Calculated properties

C8H4Br6 (space group C2/c) by r2SCAN+rVV10 => band gap pressure coefficient -142 meV/GPa, calculated volume deformation potential of the band gap aV 1.70 eV, calculated volume deformation potential of the minimum direct band gap 1.61 eV, inverse volume compressibility 12.0 GPa
KYSiS4 (space group P21) by r²SCAN => band gap pressure coefficient -41.9 meV/GPa, calculated volume deformation potential of the band gap aV 1.08 eV, calculated volume deformation potential of the minimum direct band gap 0.95 eV, inverse volume compressibility 25.8 GPa
monoclinic Zn3GeTe2F6 (space group C2, #5) by r²SCAN => band gap pressure coefficient 90.1 meV/GPa, calculated volume deformation potential of the band gap aV -3.66 eV, calculated volume deformation potential of the minimum direct band gap -3.63 eV, inverse volume compressibility 40.6 GPa
rhombohedral TlAsF6 (space group R-3, #148) by r²SCAN => band gap pressure coefficient -187 meV/GPa, calculated volume deformation potential of the band gap aV 3.79 eV, calculated volume deformation potential of the minimum direct band gap 3.67 eV, inverse volume compressibility 20.2 GPa